Computed values

r2SCAN with HSE06 band edges predicts that zinc replacing copper in Cu2MgSiSe3S (space group Cm) (remark: further charges may be stable) has an unpaired electron count at charge +1 of 0.00 and an unpaired electron count at charge 0 of 1.